Simulation summary

alpha-cristobalite SiO2 (101) surface carrying 4.9 × 10¹⁴ single silanols/cm², band of the antisymmetric B-O stretch of OH bonded to B (one mode per cell) at the reacting site before the step B-O-H* + HfCl4 → B-O-HfCl3* + HCl (earlier: BCl3 binds at O-H and loses Cl as HCl, then H2O replaces the grafted group's Cl with OH, releasing HCl (twice)), 1.6 nm² per periodic cell; rev-vdW-DF2 (remark: such values missed their lab check in r2SCAN+rVV10); ν̃_harm: 1338 cm-1